{"formula": "SiS", "sg": "Cmcm", "xc": "r²SCAN+D4", "vacuum level offset ΔE_vac between the two sides of an isolated layer [eV]": 0.00}
{"formula": "TaPd6Ag", "sg": "P4/mmm, no. 123", "case": "He_i", "xc": "DFT-r2SCAN", "remark": "in a cell of 16 atoms", "Eb of one added He atom [eV]": -3.36, "lattice volume expansion due to a single helium interstitial [Å3]": 9.3}
{"formula": "Ce2(CN2)N2", "sg": "P-3m1, no. 164", "xc": "DFT-r2SCAN", "ΔEf [eV per atom]": -1.2}
{"formula": "Sc4Si2N", "sg": "I4/mmm", "xc": "DFT-r2SCAN", "remark": "the magnetic order is undecided", "largest atomic magnetic moment [μ_B]": 0.12, "saturation magnetic polarisation Js [T]": 0.06, "absolute spin polarisation at the Fermi level [%]": 49, "min(E_non-FM) − EFM [meV per magnetic atom]": 3}